Calculated properties

RuIr3Co3 in P63/m, neutral Ir vacancy, 28-atom cell by r²SCAN → density of states within about 0.4 eV of the Fermi level 1.105 states/eV per atom, spin polarisation near the Fermi level -5.01 %, largest spin moment on one atom 2.038 μB
Ti4O5 in I4/m, Cd substituting for Ti, 1 in 16 by MGGAC → density of states within about 0.4 eV of the Fermi level 0.381 states/eV per atom